Computed values

crystal & symmetry & method & mean atomic volume [Å³ per atom] \\
\hline
Ta$_{3}$NbRu$_{4}$ & Imm2, No. 44 & PBEsol & 15.5 \\
HfPd$_{3}$Au$_{2}$ & Cmmm, No. 65 & HSE12 & 16.4 \\